First-principles data

Calculations on near-interfacial V_O defect with one N atom added, a-Al2O3 on a-SiO2 (1.2 angstroms inside the Al2O3 (amorphous) from interface 1) with DFT (r2SCAN) (remark: one site in one model; shallow levels aren't counted; includes a wider rearrangement of the stack) yield a stable charge state at the a-Al2O3 VBM of 2 e and a stable charge state with the Fermi level at the conduction band minimum of a-Al2O3 of -1 e.